DFT results

formula; symmetry; method; electronic DOS in a window of about ±0.2 eV centered on the Fermi energy [states/eV per atom]
orthorhombic CSi3; No. 44; DFT (PBEsol); 0.160